| compound | symmetry | system | theory | remark | result |
|---|---|---|---|---|---|
| beta-silicon nitride | - | iridium-on-silicon substitution, total spin moment of 1 μB in the 0 charge state and 2 μB in the -1 charge state | HSE06 | the spin is unsure; such values missed their lab check | relaxation energy in charge state 0, from the equilibrium geometry of charge state -1 0.74 eV; Huang–Rhys factor in charge state 0, starting from the geometry of charge state -1 13; energy of the effective phonon mode at charge 0, 1D configuration coordinate for the 0/-1 transition 48 meV; relaxation energy in charge state -1, from the equilibrium geometry of charge state 0 0.74 eV; Huang–Rhys factor in charge state -1, starting from the geometry of charge state 0 13; energy of the effective phonon mode at charge -1, 1D configuration coordinate for the 0/-1 transition 47 meV |
| monoclinic HfO2 | P21/c | interstitial Cu, net spin 0 μB at charge +3 and 1 μB at charge +2 | r2SCAN | such values missed their lab check | relaxation energy in charge state +3, from the equilibrium geometry of charge state +2 0.78 eV; Huang–Rhys factor in charge state +3, starting from the geometry of charge state +2 16; energy of the effective phonon mode at charge +3, 1D configuration coordinate for the +3/+2 transition 38 meV; relaxation energy in charge state +2, from the equilibrium geometry of charge state +3 0.95 eV; Huang–Rhys factor in charge state +2, starting from the geometry of charge state +3 20; energy of the effective phonon mode at charge +2, 1D configuration coordinate for the +3/+2 transition 39 meV |